DFT results

We ran RPBE on r²SCAN+rVV10 geometries on the short-circuited Mo(110)/Pca2_1-HfO2(001)/Mo(110) heterostructure (8 cation planes thick, bcc Mo strained to fit the film, abrupt single-domain model, polarization counted from cubic fluorite, with 1/2 O removed and 1/2 N added for each outermost cation at its top interface, polarized away from the top interface) (remark: not checked against measurements; includes any change in the interface's reconstruction) and found that its energy change from the stoichiometric interface (relative to O2 and N2 at 0 K, uncorrected) is 2.03 eV per O replaced.